Calculated properties

PBEsol+DMFT gives a (100)-oriented ScInCrF<sub>6</sub> surface [C2, monoclinic] (thickness t = 11.6 Å) a largest lasting magnetic moment of any d shell in the paramagnetic regime of 3.920 μB and a largest instantaneous d-shell magnetic moment of 3.951 μB.
PBEsol predicts that K<sub>3</sub>Rb<sub>2</sub>AuO<sub>2</sub>Te [P-4m2, tetragonal] has a transverse sound velocity v<sub>t</sub> of the polycrystalline aggregate of 1.675 km s⁻¹ and an elastic Debye temperature θ<sub>D</sub> of 177.6 K.
r2SCAN gives LaPdPt3Al3 [P2/m] a reflectivity at 589 nm of 60.60 %, an index of refraction n for 589 nm light of 2.137, an extinction coefficient at 589 nm of 3.443, an index of refraction n for 193 nm light of 1.718 and an extinction coefficient at 193 nm of 1.605.
optB86b-vdW predicts that a (10-10)-oriented surface of MnGe (manganese monogermanide) [P6/mmm, hexagonal] (thickness t = 15.9 Å) has a magnetization M of 1.0 Bohr magnetons per atom.
r²SCAN+rVV10 gives a Nb-on-Si substitution (Nb<sub>Si</sub>) in InSiTe<sub>3</sub> [P-31m, trigonal] (1 in every 6 substituted) an a-axis length of 7.141 Å, a lattice parameter c of 6.912 Å, a mean distance between the dopant and its 4 nearest neighbours of 2.661 Å and a change in average atomic volume of -2.761 %.
HISS+SOC predicts that a sheet of Al<sub>2</sub>Te<sub>5</sub> [C2/m, monoclinic] (3L) has an ionization potential (IP) of 5.3 eV.
PBEsol gives a S-on-Se substitution (S<sub>Se</sub>) in Cs<sub>2</sub>Li<sub>2</sub>ZrSe<sub>4</sub> [C222, orthorhombic] (1 in every 16 substituted) an energy of substitution of -0.3 eV.
SOGGA gives a (101)-oriented NbAu<sub>4</sub> surface [I4/mmm, tetragonal] (thickness t = 11.4 Å) (remark: doubtful: it includes the strain energy of another functional's geometry) an E<sub>surf</sub> of 1.8 J m-2.
HSEsol gives a (10-10)-oriented Zr<sub>2</sub>VCo<sub>3</sub> surface [P6<sub>3</sub>/mmc, hexagonal] (thickness t = 8.7 Å) (remark: doubtful: it includes the strain energy of another functional's geometry) an E<sub>surf</sub> of 2.6 J m-2.
HSE06 gives a neutral vacant Zn site (Va<sub>Zn</sub>) in Fr<sub>2</sub>ZnTe<sub>2</sub> [C2/c, monoclinic] (supercell size: 30 atoms, reference: pure elements) a formation energy of 3.0 eV.
DD-RSH-CAM predicts that TlLaInCuCl6 [R3] has a calculated E<sub>g</sub> of 3.8 eV.
PBEsol predicts that a neutral Ga-on-Ge antisite (Ga<sub>Ge</sub>) in Pt<sub>6</sub>GaGe [I-42m, tetragonal] (supercell size: 32 atoms, reference: pure elements) has a formation energy of -0.5 eV.
PET-MAD-S 1.6 (machine-learned potential) predicts that a neutral H interstitial defect (H<sub>i</sub>) in Hf<sub>4</sub>SnGe [P4/mcc, tetragonal] (supercell size: 24 atoms, reference: pure elements) has a formation energy of -0.6 eV.
r2SCAN predicts that N substituting for O (4-fold site) in HgWO4 [C2/c] (1 in 16) has a total magnetization of the cell of 1 μB and a maximum local spin moment of 0.700 μB.
PBEsol predicts that Fe<sub>3</sub>Co<sub>5</sub>Pd<sub>2</sub> [P3m1, trigonal] has an E<sub>form</sub> of 0.1 eV/atom.
r2SCAN predicts that a (110)-oriented Ba<sub>2</sub>ZnIn surface [Fm-3m, cubic] (thickness t = 11.6 Å) has a mean distance to the closest neighbouring atom of 3.431 Å, a film thickness (nucleus to nucleus) of 9.074 Å and a minimum interatomic distance of 3.385 Å.
r2SCAN predicts that HfMn4Ga [F-43m] (remark: doubtful: the cells may be in different spin or electronic states, so their differences needn't come from the stated change) has an a-axis length of 6.798 Å.
AM05 gives a neutral H interstitial defect (H<sub>i</sub>) in InGa<sub>3</sub>P<sub>3</sub>As [Amm2, orthorhombic] (supercell size: 32 atoms, reference: pure elements) (remark: doubtful: it includes the strain energy of another functional's geometry) a formation energy of 1.7 eV.
MACE-MPA-0 (machine-learned potential) gives YCo2Ga2 [I4/mmm] a shear modulus (VRH average) of 38.89 GPa, a VRH-averaged elastic modulus E of 103.2 GPa, a c<sub>11</sub> of 133.9 GPa, a c<sub>12</sub> of 68.40 GPa, a c<sub>13</sub> of 86.28 GPa and a c<sub>33</sub> of 153.3 GPa.
PET-OMat-S (machine-learned potential) gives PtPd3Ag2 [P21/m] an E<sub>form</sub> of 0.0 eV/atom.
MACE-MPA-0 (machine-learned potential) predicts that LaScNiP2 [P63mc] has a bulk modulus B of 106 GPa.
optB88-vdW gives a Zr-on-Nb substitution (Zr<sub>Nb</sub>) (site 3 of 5) in Nb<sub>14</sub>VSn [P4/mmm, tetragonal] (1 in every 28 substituted) a density of states N(E) averaged over approximately E<sub>F</sub> ± 0.4 eV of 1.179 states/eV per atom.
r2SCAN predicts that a (110)-oriented TaMn surface [Pm-3m, cubic] (thickness t = 12.8 Å) has a mean distance to the closest neighbouring atom of 2.587 Å, a film thickness (nucleus to nucleus) of 10.76 Å and a minimum interatomic distance of 2.502 Å.
sX-LDA gives a sheet of MgSn7O8 [Amm2] (1 layer) (remark: doubtful) an electron affinity of 2.5 eV.